At the DFT (PBEsol) level, SrHfIrAl [F-43m] shows an electron effective mass of 0.76 m_e.
According to DFT (r2SCAN), Na2InAlS4 [I-4] has an electron effective mass of 0.34 m_e.
According to DFT (PBEsol), GaWO4F [P4/nmm] has an electron effective mass of 1.24 m_e.
According to DFT (LDA), LuHTeSe [Pm] (remark: doubtful: the gap is so narrow that the bands may be inverted) has an electron effective mass of 0.44 m_e.
According to hybrid DFT (HSE06), Rb4Al3GaSi2Ge2 [Imm2] (remark: doubtful) has an electron effective mass of 0.26 m_e.
At the TASK level, ScBiSe3 [P21/m] shows an electron effective mass of 0.68 m_e.
At the SCAN+rVV10 level, KRbRuS2Cl4 [I-4m2] shows an electron effective mass of 0.99 m_e.
According to rVV10, CdSbO2F [P21/m] has an electron effective mass of 1.14 m_e.
According to r²SCAN+D3(BJ), BaSrZrPdO6 [F-43m] (remark: doubtful) has an electron effective mass of 0.38 m_e.
According to DFT (r2SCAN), Mg4SnSiO8 [F-43m] has an electron effective mass of 0.36 m_e.
At the DFT (PBEsol) level, ZnSiN2 (zinc silicon nitride) [R-3m] (+0.8% uniaxial strain along [0001]) shows an electron effective mass of 0.43 m_e.
At the r²SCAN+rVV10+SOC level, Rb2ZrClI3Br2 [Cm] (remark: doubtful) shows an electron effective mass of 1.39 m_e.
At the DFT (r2SCAN) level, In2Ga3P3Se3 [Pmm2] shows an electron effective mass of 0.14 m_e.
At the WC level, MgSiO3 (magnesium metasilicate) [R32] shows an electron effective mass of 0.38 m_e.
At the hybrid DFT (HSE06) level, Mg2Zn4SeS4Te [P3] shows an electron effective mass of 0.19 m_e.
At the DFT (PBEsol) level, Pb4CdTe5 [I4/mmm] (remark: doubtful: the gap is so narrow that the bands may be inverted) shows an electron effective mass of 0.15 m_e.
At the DFT (r2SCAN) level, MgCd2SeTe2 [Cm] shows an electron effective mass of 0.14 m_e.
According to TASK, Pb4S2SeTe [R3m] (remark: doubtful) has an electron effective mass of 0.19 m_e.
According to DFT (r2SCAN), Rb2LaBiS4 [P2/m] has an electron effective mass of 0.43 m_e.
According to r²SCAN+D3(BJ)-ATM, CsRbZnSe [F-43m] has an electron effective mass of 0.36 m_e.
According to DFT (r2SCAN), Li3Sb (trilithium antimonide) [Immm] (remark: doubtful) has an electron effective mass of 0.35 m_e.
At the HSE06+D3(BJ) level, LaCl2I [R-3m] shows an electron effective mass of 1.00 m_e.
At the DFT (PBEsol) level, LiZn2AlO4 [I-42m] shows an electron effective mass of 0.32 m_e.
At the DFT (LDA) level, LiTiNO [P-6m2] (remark: doubtful) shows an electron effective mass of 0.71 m_e.